According to r²SCAN + SOC, Al2SeS2 (space group #12) has a valence-band spin splitting Δv of 0.00 meV, a VB spin-splitting coefficient α of 0.00 eV Å, a spin-orbit-induced spin splitting in the conduction band of 0.00 meV and a spin-splitting coefficient αCB of 0.00 eV Å.
According to r²SCAN + SOC, KIF6 (space group #148) has a valence-band spin splitting Δv of 0.00 meV, a VB spin-splitting coefficient α of 0.00 eV Å, a spin-orbit-induced spin splitting in the conduction band of 0.00 meV and a spin-splitting coefficient αCB of 0.00 eV Å.